Simulation summary

NaAlSe2O8 (C2/m)
functional: DFT-HSE06
calculated band gap: 5.34 eV